Calculated properties

| crystal | system | theory | remark | quadrupole coupling C_Q of ¹¹⁵In [MHz] |
|---|---|---|---|---|
| low-density amorphous InGaZnO₄ (5.24 g/cm³) | In atom (bonded to 5 O; 3.14 Å from the defect) at interstitial H (charge +1; as a hydroxyl; nearest metals In at 2.6 Å, In at 2.6 Å, In at 2.9 Å, Ga at 3.1 Å and In at 3.1 Å) | HSE06 on r2SCAN geometries | such values missed their lab check, which had only other elements; a learned potential made the glass | 233 |